Simulation summary

PBE+D3(BJ) gives cassiterite (tin dioxide) a directionally averaged hole effective mass (harmonic mean) of 1.441 m0.

PBEsol predicts that Cs2Pb2Cl3Br3 in Cm (-0.8% biaxial strain in the (100) plane) has a directionally averaged hole effective mass (harmonic mean) of 0.169 m0.

r²SCAN gives Ca2BiNbO6 in I4/m, No. 87 a directionally averaged hole effective mass (harmonic mean) of 0.447 m0.

PBE predicts that β-tridymite silica (+1.6% biaxial strain in the (10-10) plane, other dimensions held) (remark: doubtful) has a directionally averaged hole effective mass (harmonic mean) of 1.516 m0.